Computed values

Y2ScB6 (space group P6/mmm) by PBE → density ρ 4.64 g/cm3, cohesive energy (E_coh) 6.20 eV per atom, DOS at EF 0.35 per eV per atom
CsLaTe2 (space group R-3m) by r2SCAN+rVV10 → density ρ 5.10 g/cm3, formation energy ΔEcp relative to the most competing phases -111 meV atom⁻¹, cohesive energy (E_coh) 4.26 eV per atom